Simulation summary

tetragonal TaPd2Zn (P4/mmm) was studied in DFT-PBEsol, where its min. optical phonon freq. at Γ (imag. as negative) equals 115.1 cm-1.
Rb2TeSe2 (Cmc21) was studied in MACE-MPA-0+D3(BJ) (machine-learned potential), where its min. optical phonon freq. at Γ (imag. as negative) equals 40.60 cm-1.
orthorhombic CsKZnSn (Ama2) was studied in DFT-PBEsol, where its min. optical phonon freq. at Γ (imag. as negative) equals 36.72 cm-1.
Within PET-OMat-S (machine-learned potential), rhombohedral Ti2FeCoSb2 (R3m) is found to have a min. optical phonon freq. at Γ (imag. as negative) of 111.0 cm-1.
tetragonal MoCo3Ni4 (I4/mmm) was studied in SevenNet-l3i5 (machine-learned potential), where its min. optical phonon freq. at Γ (imag. as negative) equals 126.9 cm-1.
tetragonal BaYPt2 (P4/mmm) was studied in PET-OMAD-S (machine-learned potential), where its min. optical phonon freq. at Γ (imag. as negative) equals 53.42 cm-1.
tetragonal Ti3Co2 (P4/mmm) was studied in DFT-PBEsol, where its min. optical phonon freq. at Γ (imag. as negative) equals 65.94 cm-1.
Within DFT-PBEsol, rhombohedral La2CoCuO6 (R-3) is found to have a min. optical phonon freq. at Γ (imag. as negative) of 82.24 cm-1.
hexagonal HfIrIn (P-62m) was studied in DFT-PBEsol, where its min. optical phonon freq. at Γ (imag. as negative) equals 80.85 cm-1.
Within EAM (force field), rhombohedral Pt2NiAg (R-3m) is found to have a min. optical phonon freq. at Γ (imag. as negative) of 46.84 cm-1.
tetragonal FePt4Pd (P4/mmm) was studied in DFT (r2SCAN) (remark: doubtful), where its min. optical phonon freq. at Γ (imag. as negative) equals 52.14 cm-1.
Within SevenNet-l3i5 (machine-learned potential), Ti2MoNi (P4/mmm) is found to have a min. optical phonon freq. at Γ (imag. as negative) of 126.0 cm-1.
SrCaGe (P4/nmm) was studied in MACE-MPA-0 (machine-learned potential), where its min. optical phonon freq. at Γ (imag. as negative) equals 65.51 cm-1.
Within MACE-MPA-0 (machine-learned potential), tetragonal IrCoGe4 (P4/mmm) is found to have a min. optical phonon freq. at Γ (imag. as negative) of 84.67 cm-1.
monoclinic AgCdAlTe3 (Cm) was studied in DFT-PBEsol, where its min. optical phonon freq. at Γ (imag. as negative) equals 29.07 cm-1.
Within rVV10, Mg2MnI6 (P-31m) is found to have a min. optical phonon freq. at Γ (imag. as negative) of 55.20 cm-1.
Within DFT-PBEsol, SrRhSn (P4/nmm) is found to have a min. optical phonon freq. at Γ (imag. as negative) of 79.97 cm-1.
Within DFT-PBEsol, rhombohedral ordered Sn0.25Ge0.75S0.5Se0.5 (R3m) is found to have a min. optical phonon freq. at Γ (imag. as negative) of 49.71 cm-1.
GaAlNSb (Cc) was studied in MACE-MPA-0 (machine-learned potential), where its min. optical phonon freq. at Γ (imag. as negative) equals 65.67 cm-1.
Within SevenNet-0+D3(BJ) (machine-learned potential), cubic Mo3Zn2N (P4132) is found to have a min. optical phonon freq. at Γ (imag. as negative) of 90.72 cm-1.
Within DFT-PBEsol, Zr3Ir2NiZnAl2 (Amm2) is found to have a min. optical phonon freq. at Γ (imag. as negative) of 112.1 cm-1.
tetragonal SrIr2Si2 (P4/nmm) was studied in DFT-PBEsol, where its min. optical phonon freq. at Γ (imag. as negative) equals 70.31 cm-1.
Within SevenNet-0+D3(BJ) (machine-learned potential), Ti2Pd2InBi (I-42d) is found to have a min. optical phonon freq. at Γ (imag. as negative) of 48.65 cm-1.
monoclinic Sr2InSn (P21/m) was studied in DFT-PBEsol, where its min. optical phonon freq. at Γ (imag. as negative) equals 48.67 cm-1.
tetragonal LaPd4Sn2 (P42/mnm) was studied in DFT-PBEsol, where its min. optical phonon freq. at Γ (imag. as negative) equals 43.84 cm-1.
tetragonal CaPtZnAl2 (I4mm) was studied in SevenNet-l3i5 (machine-learned potential), where its min. optical phonon freq. at Γ (imag. as negative) equals 80.96 cm-1.
orthorhombic GaAlNAs (Pmn21) was studied in DFT-PBEsol, where its min. optical phonon freq. at Γ (imag. as negative) equals 70.66 cm-1.
CaCuBi (P-62m) was studied in PET-MAD-S 1.6 (machine-learned potential), where its min. optical phonon freq. at Γ (imag. as negative) equals 44.18 cm-1.
tetragonal Sc5Sb4S (I4/mmm) was studied in DFT-PBEsol, where its min. optical phonon freq. at Γ (imag. as negative) equals 42.07 cm-1.
monoclinic Hf2TiSnS8 (C2/m) was studied in MACE-MPA-0+D3(BJ) (machine-learned potential), where its min. optical phonon freq. at Γ (imag. as negative) equals 40.10 cm-1.
monoclinic RhSbS3 (P21/m) was studied in rVV10, where its min. optical phonon freq. at Γ (imag. as negative) equals 58.04 cm-1.
Within DFT-PBEsol, monoclinic Co3Ni2O8 (C2/m) is found to have a min. optical phonon freq. at Γ (imag. as negative) of 166.9 cm-1.